r²SCAN+rVV10 gives zinc tellurite [Pbca] a total magnetic moment per atom of 0.00 μB per atom.

r2SCAN gives AlRu2Fe2Si3 [Pn-3m] a total magnetic moment per atom of 0.00 μB per atom.

r²SCAN+U gives NiNa4O3 [C2/m] a total magnetic moment per atom of 0.00 μB per atom.

r2SCAN predicts that Ga2OF4 [P-3c1] has a total magnetic moment per atom of 0.00 μB per atom.

r2SCAN predicts that ordered Sr2.5Ca0.5PbO4 [I-42m] has a total magnetic moment per atom of 0.00 μB per atom.

r2SCAN gives Li2PdSc4Si8O24 [P-1] a total magnetic moment per atom of 0.00 μB per atom.

PBEsol predicts that Co2ScSi2 [I4/mmm] has a total magnetic moment per atom of 0.00 μB per atom.

HSE06 gives Gd2PbS4 [I-42d] a total magnetic moment per atom of 0.00 μB per atom.